Q: What does r2SCAN+SOC give for the (100) surface of AgNbSe3 (Cmcm) (thickness t = 3.5 Å)?
A: The IP is 6.00 eV.

Task: estimate the HSE06 result for the (001) surface of MoGaO3 (C2/c) (7.8 Å film) (remark: not the ground state; doubtful).
Answer: IP 4.54 eV

Task: estimate the r2SCAN result for the (100) surface of RbSrSb (P4/nmm) (thickness t = 8.4 Å).
Answer: IP 3.32 eV

Q: What does PBEsol give for the (110) surface of lithium aluminum selenide (LiAlSe2) (I-42d) (thickness t = 4.1 Å)?
A: The IP is 6.29 eV.

Q: What does HISS give for an atomically thin sheet of YHBrI (P6_3mc) (3-layer stack) (remark: doubtful)?
A: The IP is 6.71 eV.

Task: estimate the PBEsol result for the (101) surface of Sr3Ga2O6 (I4/mmm) (thickness t = 11.3 Å).
Answer: IP 4.84 eV

Q: What does TASK give for the (100) surface of Ge2STe (P2_1/m) (thickness t = 11.5 Å)?
A: The IP is 4.49 eV.

Q: What does BEEF-vdW give for the (100) surface of bismuth oxyselenide (Bi2O2Se) (C2/c) (thickness t = 12.4 Å)?
A: The IP is 4.70 eV.
Experiment gives Bi2O2Se (I4/mmm) an ionisation energy of 5.1 eV (n-type, valence band level).

Q: What does PBEsol give for the (11-20) surface of LaYCu2O4 (P-3m1) (thickness t = 9.2 Å)?
A: The IP is 3.56 eV.

Q: What does r2SCAN+rVV10 give for a sheet of HgPH3 (P21/m) (2 layers)?
A: The IP is 5.13 eV.

Task: estimate the r2SCAN result for the (010) surface of Al2SSe2 (Imm2) (thickness t = 11.3 Å).
Answer: IP 6.56 eV

Q: What does r2SCAN-L give for an atomically thin sheet of Ga4Se3S (Pmc2_1) (1 monolayer) (remark: doubtful)?
A: The IP is 6.00 eV.